Computed values

Au₃GeLa (space group P1, No. 1), germanium-site antimony, 1 in every 7 substituted / optPBE-vdW (remark: doubtful: it includes the strain energy of another functional's geometry) / energy of substitution: 0.16 eV
NiCu2Sn2Sb2 (space group Cm) / DFT (r2SCAN) / mean density of states in a window of roughly ±0.4 eV centred on E_F: 0.383 states/eV per atom
GaIr₂SiSr₂ (space group P4mm, No. 99), neutral iridium vacancy, 24 atoms per supercell / DFT-PBEsol / mean density of states in a window of roughly ±0.4 eV centred on E_F: 0.515 states/eV per atom
A15 V3Ge (space group Pm-3n) / hybrid DFT (HSE06) / mean density of states in a window of roughly ±0.4 eV centred on E_F: 0.892 states/eV per atom
laurionite-type BaClHO, (010) slab, 11.9 Å thick layer / HSE12 / electron affinity (EA): 0.80 eV
PdSb₂Zr, (100)-cut slab, thickness: approx. 8 Å, indexing: ordered cell, substitution: As for outermost Sb / mBEEF / vacuum work function: 4.53 eV
Au2Cu4MgZn (space group C222) / hybrid DFT (HSE06) / mean density of states in a window of roughly ±0.4 eV centred on E_F: 0.235 states/eV per atom / enthalpy of mixing ΔH_mix from the I-4m2 end members AuCu₂Zn and AuCu₂Mg: 3.140 meV atom⁻¹
BiHfPd (space group P-62m, No. 189) / DFT (r2SCAN) / theoretical E_gap: 0.00 eV
AgAl₂V (space group P4/mmm, No. 123), (110) slab, 7.8 Å thick layer / hybrid DFT (HSE06) (remark: doubtful: it includes the strain energy of another functional's geometry) / γ_surf: 1.57 J/m²
Pb₄S₃Se (space group R-3m, No. 166), neutral lead vacancy (next to 6 S), 32 atoms per supercell / DFT (r2SCAN) / mean radial shift ⟨Δr⟩ of the defect's first neighbours (negative if inward): 0.162 Å / max. displacement of host atoms: 0.178 Å
Sb₄SiTe₇ (space group P-3m1, No. 164), silicon-site phosphorus, 1 in every 4 substituted / optPBE-vdW / energy of substitution: 0.64 eV
A15 AlMo₃ (space group Pm-3n, No. 223), aluminum-site niobium, Nb doping level: 12.5% / MS-PBEl / mean density of states in a window of roughly ±0.4 eV centred on E_F: 0.486 states/eV per atom